Hf2ZrTi2N5 in No. 166 by DFT (PBEsol) → formation energy -1.94 eV/atom